At the DFT-PBEsol level, rubidium thallium gold hydride (Rb2TlAuH6) (Fm-3m) (remark: doubtful) shows a mean bond length between the Tl site and its 2 nearest neighbours of 2.450 Å.